First-principles data

compound, space group, system, measured, theory, remark, E_surf [J m-2]
MoWN2, "Imm2, No. 44", "(100) slab, 8.6 Å thick layer", -, rev-vdW-DF2, doubtful: it includes the strain energy of another functional's geometry, 2.28
vacancy-ordered double perovskite WCs2Cl6, -, "(110) slab, 14.3 Å thick layer", -, DFT-r2SCAN, -, 0.13
LaRhSi3, I4mm, "(100) surface, 4.2 Å film", -, DFT-r2SCAN, -, 1.31
AlNbN2, "P-3m1, No. 164", "(11-20) slab, 7.2 Å thick layer", -, DFT (LDA), -, 2.92
SnGe2SeTe2, "P3m1, No. 156", "(11-20) slab, 8.3 Å thick layer", -, DFT-PBE, doubtful: it includes the strain energy of another functional's geometry, 0.19
Ni2FeMn, "I-4m2, No. 119", "(100) slab, 5.2 Å thick layer", -, DFT-PBEsol, not the ground state, 2.48
Ni2CoSi6, "Immm, No. 71", "(001) slab, 22.6 Å thick layer", -, RPBE, doubtful: it includes the strain energy of another functional's geometry, 1.11
tetragonal LaC2, "I4/mmm, No. 139", "(110) slab, 5.5 Å thick layer", -, PET-MAD-S 1.6 (machine-learned potential), -, 0.68
B2 RuAl, Pm-3m, "(110) surface, 8.5 Å film", -, DFT-PBEsol, doubtful: it includes the strain energy of another functional's geometry, 2.52
hexagonal close-packed Sr, -, "(10-10) slab, 14.5 Å thick layer", -, DFT-r2SCAN, -, 0.39
Al3Cu2, "I4/mmm, No. 139", "(101) slab, 10.9 Å thick layer", -, PET-MAD-S 1.6 (machine-learned potential), -, 1.36
Zn3CdS4, "Amm2, No. 38", "(010) slab, 14.0 Å thick layer", -, Stillinger-Weber (force field), -, 1.20
SnCoAg2, "P4/nmm, No. 129", "(100) slab, 6.1 Å thick layer", -, optB88-vdW, doubtful: it includes the strain energy of another functional's geometry, 1.17
AlBN2, "Pmc21, No. 26", "(010) slab, 10.0 Å thick layer", -, DFT (LDA), doubtful: it includes the strain energy of another functional's geometry, 3.09
ZrO2, P42/nmc, "(100) surface, 5.4 Å film", "ZrO2 (tetragonal, P42/nmc): mean surface energy 0.9 J/m² (powder, nanostructure, surface enthalpy, nanocrystalline, area from XRD crystallite size, oxide melt solution calorimetry)", DFT-PBEsol, -, 1.78
Rh3Te4, "C2/m, No. 12", "(001) slab, 5.9 Å thick layer", -, DFT-PBEsol, -, 1.23
Ga2AlN3, P3m1, "(11-20) surface, 4.7 Å film", -, SevenNet-0+D3(BJ) (machine-learned potential), -, 2.21
SnGeN2, "Ima2, No. 46", "(010) slab, 11.5 Å thick layer", -, DFT-PBEsol, -, 1.20
tetragonal WSi2, "I4/mmm, No. 139", "(001) slab, 11.7 Å thick layer", -, AM05, doubtful: it includes the strain energy of another functional's geometry, 2.85
Zr3Ga2, P4/mbm, "(100) surface, 7.3 Å film", -, DFT-r2SCAN, doubtful: it includes the strain energy of another functional's geometry, 2.15
ZnTe, -, "(110) slab, 6.4 Å thick layer", "surface energy 0.56 J/m² ((110) face, fracture energy, fracture experiments)", SevenNet-l3i5 (machine-learned potential), -, 0.24
L10 CuAu, -, "(110) slab, 10.0 Å thick layer", -, MACE-MPA-0 (machine-learned potential), -, 1.00
Nb, Im-3m, "(311) surface, 4.5 Å film", "Nb (Im-3m): mean surface energy 2.1 J/m² (high temperature, near melting point)", PET-OMAD-S (machine-learned potential), -, 2.53
InCu2ScO4, "C2/m, No. 12", "(010) slab, 8.1 Å thick layer", -, PBE+U, doubtful: it includes the strain energy of another functional's geometry, 0.93
InCuNi, "P3m1, No. 156", "(11-20) slab, 4.2 Å thick layer", -, PET-OMat-S (machine-learned potential), -, 0.99
VWCN, R3m, "(11-20) surface, 7.6 Å film", -, DFT-PBE, -, 2.17
Sn2MgBr6, "P-31m, No. 162", "(10-10) slab, 12.2 Å thick layer", -, DFT (LDA), -, 0.24
PtRh, "R-3m, No. 166", "(11-20) slab, 9.5 Å thick layer", -, PET-OMAD-S (machine-learned potential), -, 2.41
SiO2, "I-4, No. 82", "(110) slab, 18.8 Å thick layer", "SiO2 (amorphous): mean surface energy 0.259 J/m² (296 K, heat of solution)", MACE-MPA-0 (machine-learned potential), doubtful, 1.56
W3GeSi5, Fmm2, "(010) surface, 13.7 Å film", -, optB86b-vdW, doubtful: it includes the strain energy of another functional's geometry, 2.66
L12 In3Sc, -, "(111) slab, 12.9 Å thick layer", -, DFT-r2SCAN, doubtful: it includes the strain energy of another functional's geometry, 0.58
Fe2BaS4, "I4/m, No. 87", "(100) slab, 10.9 Å thick layer", -, DFT (LDA), doubtful, 0.45